Simulation summary

Crystal	Symmetry	System	Theory	Remark	Result
lithium hexatitanate(110) slab	C2/m	terminated by O over O and TiO, from the bulk band edges	HSE06	-	ionisation energy 8.1 eV
silver	Fm-3m	dilute limit of Ru doping	r2SCAN	it replaces Ag	ΔH_sol (elemental solute reference) 1.91 eV; solution energy E_sol at solute saturation 1.91 eV; misfit volume ΔV -2.8 Å³ per solute atom; magnetic moment of the solute atom 1.6 μ_B; strongest impurity–vacancy binding energy (vacancy on a neighbouring site) -0.13 eV
wurtzite CdS	P63mc	Li on Cd's site, in the growth that favours it most	r²SCAN+rVV10 with HSE06 band edges	further charges may be stable	E_f(q = +1, EF = E_VBM) 1.05 eV; E_f(q = -1, EF = E_VBM) 1.51 eV
spinel MgY2S4	-	aluminum at the magnesium position	r²SCAN with HSE06 band edges	further charges may be stable	E(+/0) - E_VBM 2.74 eV; E_CBM - E(+/0) 0.04 eV
Pd3Ge(001) slab	Cmcm	terminated by Pd over PdGe	r2SCAN	-	vacuum work function 4.3 eV
Cu6Zn3Sn3Se4S8	Cm	Li on Zn's site, site 2a at 0.84 0 0.17	HSE06	-	E(0/−) - E_VBM 0.05 eV; E_CBM - E(0/−) 0.88 eV
NbAl3Ca3Si2O14	P321	magnesium at the aluminum position	HSE06	-	E(3+/+) - E_VBM 0.41 eV; E_CBM - E(3+/+) 5.18 eV; E(+/−) - E_VBM 0.80 eV; E_CBM - E(+/−) 4.79 eV
PtMn3S8	R-3m	-	r²SCAN+rVV10	-	ΔV_vac across the monolayer 0.02 eV; overall nucleus-to-nucleus thickness of the 2D sheet 2.65 Å; relaxation strain of the exfoliated layer 0.0 %; bulk interlayer spacing 5.73 Å; shortest interatomic distance between layers 3.64 Å
Ti2Bi2Sr2OF2(103) slab	I4/mmm	terminated by a half layer of TiO over Bi	r2SCAN	-	average surface energy 0.72 J/m2; isotropic part of the mean tensile surface stress 1.2 N/m
Cd2HgMgS4	I-42m	nitrogen at the sulfur position	DD-RSH-CAM	-	E(3+/2+) - E_VBM 0.58 eV; E_CBM - E(3+/2+) 2.21 eV; E(2+/+) - E_VBM 0.92 eV; E_CBM - E(2+/+) 1.87 eV; E(+/−) - E_VBM 1.33 eV; E_CBM - E(+/−) 1.46 eV
GdTi0.75V0.25O3	Pnma	randomly mixed alloy	r²SCAN+U	-	alloy mixing energy E_mix -3.9 meV per atom; interaction parameter of mixing Ω_mix -0.104 eV per shared site; net spin magnetic moment per atom 1.15 Bohr magnetons per atom; density 7.14 g/cc; departure of the cell volume from Vegard's law (positive if larger) 0.2 %
Mo2LaSbO9(10-1) slab	C2/c	terminated by Sb over a half layer of O, O, O, Mo, a half layer of O and MoO	r2SCAN	-	surface relaxation Δz of the outer Sb atoms (relative to the slab center, outward positive) -0.30 Å